Calculated properties

When a surface Ni atom (bonded to 5 Si, and to Al of the adsorbate; 0.1 Å below the adsorbate-free surface's top heavy atom) beside intact adsorbed AlEt3 on clean (010) face of orthorhombic NiSi (Pnma, shortest axis b) (adsorption density 0.89 nm⁻²) is calculated with r2SCAN on r2SCAN+rVV10 geometries (remark: the thin slab distorts; the surface is metastable, as it has a lower form; at best metastable, as a reacted form is lower), the Bader atomic charge q(Ni) in the electronic ground state is -0.54 e and the net Bader charge of the core-ionized nickel atom, core-hole charge included is -0.12 e.
We ran r2SCAN on r2SCAN+rVV10 geometries on a surface Ni atom (bonded to 6 Al and 4 Ni, and to Al of the adsorbate; 0.2 Å below the adsorbate-free surface's top heavy atom; one of 2 alike) beside intact adsorbed AlMe3 on bare, unpassivated (110) NiAl (adsorption density 1.08 nm⁻²) and found that its Bader atomic charge q(Ni) in the electronic ground state is -1.61 e, its net Bader charge of the core-ionized nickel atom, core-hole charge included is -0.79 e and its peak-to-peak variation of the initial-state nickel 2p3/2 shift among like atoms is 0.13 eV.